When the elementary step *BO → *B + *O on Mo(110) is calculated with harmonic transition-state theory on optB88-vdW//rev-vdW-DF2 (remark: the same calculation in rev-vdW-DF2 missed its lab check on barriers), the log10 of the forward rate constant in s⁻¹ (200 °C) is 1.6, the log10 of the forward rate constant in s⁻¹ (300 °C) is 3.6, the log10 of the forward rate constant in s⁻¹ (400 °C) is 5.0 and the log10 of the backward rate constant in s⁻¹ (300 °C, per site at unit coverages) is 1.8.
When decomposition of surface-bound Ru(cyclo-C(CH2CH2)CHCHCHCHCH) to adsorbed Ru and adsorbed cyclo-C(CH2CH2)CHCHCHCHCH on ruthenium (10-15) is calculated with harmonic transition-state theory on RPBE//rev-vdW-DF2 (remark: the barrier may be too low, as DFT didn't follow the whole path), the log10 of the forward rate constant in s⁻¹ (200 °C) is -1.4, the log10 of the forward rate constant in s⁻¹ (300 °C) is 1.0, the log10 of the forward rate constant in s⁻¹ (400 °C) is 2.7 and the log10 of the backward rate constant in s⁻¹ (300 °C, per site at unit coverages) is 2.8.